m-Hf₀.₅Zr₀.₅O₂ (001) slab in vacuum (P21/c, 6 cation layers), Hf and Zr in alternate planes, 2×1 cell, bare, doped with 2 Sc for Hf and 1 O vacancy per 53 Å² cell, dopants in the outermost cation layer at the face with the lower vacuum level before doping
functional: PBEsol on r2SCAN+rVV10 geometries
remark: the same calculation in r2SCAN+rVV10 missed its lab check
energy of segregation from the centre of the film (negative if favourable): -0.821 eV per Sc

ZnTe (F-43m), Si on Zn's site, neutral, Si relaxed off the site, like an interstitial beside a vacancy
functional: r2SCAN + T-matrix and Boltzmann transport
remark: this method missed its lab check
phonon thermal conductivity at 300 K and a defect density of 1 × 10¹⁷ cm⁻³: 18.1 W m⁻¹ K⁻¹
lattice thermal conductivity at 300 K for a defect concentration of 1 × 10¹⁸ cm⁻³: 17.9 W m⁻¹ K⁻¹
lattice thermal conductivity at 300 K for a defect concentration of 1 × 10¹⁹ cm⁻³: 16.4 W m⁻¹ K⁻¹
lattice heat conductivity for 1 × 10²⁰ defects per cubic centimetre at 300 K: 10.1 W m⁻¹ K⁻¹
κph (T = 300 K, n_def = 1 × 10²¹ cm⁻³): 3.80 W m⁻¹ K⁻¹

N₂H₄* decomposition to 2 NH₂* on the (321) surface of molybdenum already carrying 2.4 cyclopentadienyl (Cp) groups per square nanometer, 1.67 nm² cell
functional: RPBE//rev-vdW-DF2
remark: the layer has a lower arrangement that the search missed; the clean surface's cell may differ in width
ΔETS relative to the clean surface (gas-phase reference for both): 0.93 eV

hexagonal La₂O₃ (P-3m1, #164), Al on the La site adjacent to an interstitial H atom, charge -1
functional: r2SCAN
net Bader charge of one oxygen atom located 0.7 Å from the centre of the defect: -1.52 e
net Bader charge of one lanthanum atom located 2.0 Å from the centre of the defect: 2.06 e
average Bader charge of 2 La atoms 2.5 Å from the defect center: 2.08 e
net Bader charge of one oxygen atom located 2.6 Å from the centre of the defect: -1.49 e
net Bader charge of one oxygen atom located 2.7 Å from the centre of the defect: -1.36 e
net Bader charge of one oxygen atom located 2.8 Å from the centre of the defect: -1.36 e

one H sitting in an O vacancy of amorphous In-Si oxide having In:Si = 14:1, mean over sites
functional: HSE06
remark: a learned potential made the glass; not checked against measurements; leaves out levels buried in the valence band, so may be too shallow; some of its traps are shallow in r2SCAN, and may ionise in a larger cell
Ed − EC (filled KS defect level), q = -1: -0.50 eV

adsorbed Ir monomer at a type-B step (triangular microfacet) on Au(111)
functional: transition-state theory on PBEsol with r2SCAN+rVV10's prefactor
remark: the same calculation in r2SCAN+rVV10 missed its lab check on barriers; the adatom is metastable, as it's lower once it enters or rearranges the surface; functionals disagree on its spin; the prefactor is assumed, and may be tenfold off
ledge-diffusion hop rate per path along the step bottom at 25 °C: 84 s⁻¹
ledge-diffusion hop rate per path along the step bottom at 100 °C: 10000 s⁻¹
ledge-diffusion hop rate per path along the step bottom at 250 °C: 2.5e+06 s⁻¹
ledge-diffusion hop rate per path along the step bottom at 400 °C: 5.2e+07 s⁻¹

Ru(0001) (clean), band of the rock of CH3 bonded to Pt (6 modes per cell) at the reacting site after the step Pt(MeCp)Me3 → C9H15Pt* + H* (Pt(MeCp)Me3 dissociates at a C-H bond of the ring's methyl), 1.0 nm² cell
functional: r2SCAN+rVV10
remark: such values missed their lab check in r2SCAN+rVV10; the product may have lower forms
lowest harmonic frequency in the band: 838 1/cm
harmonic vibrational frequency of the band's highest mode: 880 1/cm

InP, O on the P site adjacent to O on the P site, charge 0, C2v symmetry, atom: one of the defect's two O, with 3 In as neighbours
functional: r2SCAN
Einstein frequency along the stiffest axis (all other atoms fixed): 384 1/cm
Einstein-oscillator wavenumber ν̃_E for one atom vibrating along its second-stiffest axis in an otherwise rigid lattice: 353 1/cm
Einstein-oscillator wavenumber ν̃_E for one atom vibrating along its axis of smallest force constant in an otherwise rigid lattice: 181 1/cm

substitution step from [Pt(OH)₄(H₂O)₂] + C₃H₄N₂ to [Pt(C₃H₄N₂)(OH)₄(H₂O)] + H₂O in water, ligand, in any protonation state: imidazole
functional: DLPNO-CCSD(T)/CBS//B3LYP-D4 plus ωB97M-V/SMD solvation with no outer waters
remark: not checked against measurements, and ωB97M-V/SMD's mean absolute error on binding constants is 9.3 log units
logarithm of the equilibrium constant (log_10 K) at 25 °C: 12.6

(110) surface of tantalum carrying 3.3 Br per nm² on the terrace, etch step *TaBr + *Br → TaBr2(g) (the Ta is an adatom, and takes Br from the terrace), 1.23 nm² cell
functional: transition-state theory on r2SCAN+rVV10
remark: not checked against measurements; the products lie above the transition state; the saddle may be that of another motion
log10(k/s⁻¹) for barrier crossing at 25 °C: 3.0
log10(k/s⁻¹) for barrier crossing at 250 °C: 7.2
log10(k/s⁻¹) for barrier crossing at 600 °C: 9.5

an adlayer of atomic N on Al/Ru-terminated RuAl(110), 1.01 nm² cell
functional: RPBE//rev-vdW-DF2
remark: not checked against measurements; lies above a mixture of thinner and denser layers in rev-vdW-DF2
average formation energy per adsorbate with respect to N₂ gas, 8.9 adsorbates/nm²: 0.18 eV
average formation energy per adsorbate with respect to N₂ gas, 9.9 adsorbates/nm²: 0.39 eV

hydroxylated bixbyite In2O3(111), with 3.4 bridging OH per nm², O atom (in C2H3O2; bonded to C, and to In of the surface; accepting an H bond from O) of reacted acetic acid (split into C2H3O2 (on In) and H (on O)), coverage 0.56 per nm²
functional: r2SCAN on r2SCAN+rVV10 geometries
remark: other products may be lower
ground-state partial charge on O from Bader analysis: -1.26 e
q_Bader(O) with the core hole (hole charge included): -0.74 e
gain in QTAIM electron population of the adsorbate due to the core hole (exaggerates the charge transfer): 0.22

(Ca, Hf)-codoped w-AlN with Ca on 16.7% and Hf on 16.7% of cation sites, (0001) film at -1% biaxial strain, one quasi-random Al32Ca8Hf8N48 cell, uniform polarization reversal through the layered hexagonal structure
functional: PBEsol
remark: the same calculation in r2SCAN+rVV10 missed its lab check; real films switch at far lower fields
intrinsic Ec from the steepest slope of the path (forward): 30.0 MV/cm
ideal coercive field from the steepest point of the switching energy profile, backward: 29.9 MV/cm

SiO₂(101) (α-cristobalite, 4.9 single silanols/nm²), band of the bend of OH bonded to Mg and Si (one mode per cell) at the reacting site after the step O-SiMe3* + MgCp2 → O-Mg(C5H5)* + Si(C5H5)Me3 (earlier: SiMe3(NMe2) binds at O-H and loses NMe2 as HNMe2), 1.6 nm² cell
functional: rev-vdW-DF2
remark: such values missed their lab check in r2SCAN+rVV10; the product may have lower forms
wave number (harmonic): 976 1/cm

MgZn7Se8 (F-43m), Sb on Mg's site, an ordered alloy, in the growth that favours it most, with chemical potentials relative to the elements of 0 eV for Sb and -2.46 eV for Mg
functional: r2SCAN with HSE06 band edges
remark: not checked against measurements
defect formation energy at the valence band maximum (q = +2): -0.26 eV
defect formation energy at the valence band maximum (q = +1): 0.26 eV
defect formation energy at the valence band maximum (q = 0): 2.26 eV
defect formation energy at the valence band maximum (q = -1): 4.79 eV
midgap formation energy: 1.51 eV

SiMe2(NMe2)2 adsorbed on bare β-Si3N4(0001), coverage 0.67 per nm², reacted: split into SiC6H17N2 (on N and Si) and H (on N), 1 C-H bond opened
functional: ωB97M-V//r2SCAN+rVV10
remark: not checked against measurements; the surface is metastable, as it has a lower form; other products may be lower
reactive adsorption energy from the gas (negative if exothermic): -5.72 eV